formula & symmetry & theory & result \\
\hline
orthorhombic In$_{2}$Ga$_{2}$AlN$_{5}$ & Imm2, #44 & DFT (PBEsol) & reciprocal of the direction-averaged inverse hole effective mass 0.888 m₀; G$_{Hill}$ 80.89 GPa; polycrystalline Young's modulus (Hill) 208.4 GPa; Poisson's ratio from the Hill-averaged bulk and shear moduli 0.288; empirical Vickers hardness estimate 12.21 GPa \\
orthorhombic Zr$_{4}$PdAg & Cmmm, #65 & r²SCAN+SOC & volume per atom 21 Å3/atom \\